Calculated properties

orthorhombic dichromium boride by r2SCAN -> ΔEf -0.22 eV/atom
WBeP2 (R3m, no. 160) by r2SCAN -> ΔEf -0.24 eV/atom